Calculated properties

According to LDA (VWN), Pt3Fe (space group Cmmm) has a density of states within about 0.2 eV of the Fermi energy of 1.026 states/eV per atom, an average electron speed at the Fermi level of 3.718 10⁵ m/s, a degree of spin polarisation around EF of -33.86 % and a maximum local spin moment of 3.068 μ_B. Experimentally, Pt3Fe (phase not stated) has an ordered moment of 3.3 μB (for Fe). According to WC, trigonal ZrMoN₂ (space group P3̄m1) (constrained to the NbMoN₂ lattice) has a density of states within about 0.2 eV of the Fermi energy of 0.281 states/eV per atom. According to r2SCAN+rVV10, orthorhombic Ti₃ZrN₂ (space group Amm2) (at a pressure of 15 GPa) has a density of states within about 0.2 eV of the Fermi energy of 0.426 states/eV per atom. At the WC level, fcc nickel shows a density of states within about 0.2 eV of the Fermi energy of 1.631 states/eV per atom, an average electron speed at the Fermi level of 2.923 10⁵ m/s, a degree of spin polarisation around EF of -79.60 % and a maximum local spin moment of 0.668 μ_B. When it is measured, the ordered moment is 0.6 μB (fcc, for Ni, 0 K, neutron diffraction). According to DFT (PBEsol), orthorhombic TiVSi₄ (space group Amm2) has a density of states within about 0.2 eV of the Fermi energy of 0.535 states/eV per atom. At the DFT (PBE) level, tetragonal Cu₂NF (space group P4̄m2) ((001)-plane biaxial strain: -2.4%) shows a density of states within about 0.2 eV of the Fermi energy of 0.327 states/eV per atom, an average electron speed at the Fermi level of 3.421 10⁵ m/s, an E_strain of 6.511 meV/atom and an avg. in-plane stress (+ = tension) of -3.357 GPa. According to DFT-LDA, Heusler Rh₂CuSn (space group Fm3̄m) ((001)-plane biaxial strain: +2.4%) has a density of states within about 0.2 eV of the Fermi energy of 0.355 states/eV per atom, an average electron speed at the Fermi level of 5.602 10⁵ m/s, an E_strain of 9.758 meV/atom and an avg. in-plane stress (+ = tension) of 4.892 GPa. At the DFT-LDA level, B2 VFe shows a density of states within about 0.2 eV of the Fermi energy of 1.521 states/eV per atom, an average electron speed at the Fermi level of 2.530 10⁵ m/s, a degree of spin polarisation around EF of 54.98 % and a maximum local spin moment of 0.682 μ_B. Experiment gives it an ordered moment of 1.14 μB (CsCl type, ordered, for Fe, approximate, derived from sublattice moments of 80% ordered sample). At the DFT (PBE) level, rhombohedral WNbCSi (space group R3m) shows a density of states within about 0.2 eV of the Fermi energy of 0.794 states/eV per atom and an average electron speed at the Fermi level of 3.881 10⁵ m/s. According to revPBE, orthorhombic LaZnSn (space group Ima2) (uniaxial strain ∥ [010]: +1.6%) has a density of states within about 0.2 eV of the Fermi energy of 0.545 states/eV per atom. According to DFT (PBEsol), cubic HfCoSi (space group F4̄3m) ((110)-plane biaxial strain: -0.75%) has a density of states within about 0.2 eV of the Fermi energy of 1.460 states/eV per atom, an average electron speed at the Fermi level of 1.696 10⁵ m/s, a degree of spin polarisation around EF of -23.00 %, a maximum local spin moment of 0.402 μ_B, an E_strain of 1.278 meV/atom and an avg. in-plane stress (+ = tension) of -1.663 GPa. At the DFT-LDA level, trigonal LiTiTe₂ (space group P3̄m1) shows a density of states within about 0.2 eV of the Fermi energy of 0.659 states/eV per atom, an average electron speed at the Fermi level of 3.325 10⁵ m/s and a maximum local spin moment of 0.000 μ_B. At the DFT (PBE) level, trigonal InGaSb₂ (space group P3m1) (remark: doubtful) shows a density of states within about 0.2 eV of the Fermi energy of 0.025 states/eV per atom. At the WC level, orthorhombic Ti₂TaNi₂PdGe₃ (space group Amm2) (remark: doubtful: the average over energy may be far from the value at the Fermi level itself, and can even change the other way) shows a density of states within about 0.2 eV of the Fermi energy of 0.529 states/eV per atom. At the r2SCAN meta-GGA level, CaF2-type nickel disilicide shows a density of states within about 0.2 eV of the Fermi energy of 0.271 states/eV per atom, an average electron speed at the Fermi level of 6.647 10⁵ m/s, a Hill shear modulus of 59.82 GPa, a Hill-averaged Young's modulus of 160.0 GPa, a second-order elastic constant C11 of 208.0 GPa and a second-order elastic constant C12 of 142.0 GPa. According to DFT-LDA, orthorhombic TiNbCu₄Al₂ (space group Pmm2) has a density of states within about 0.2 eV of the Fermi energy of 0.744 states/eV per atom.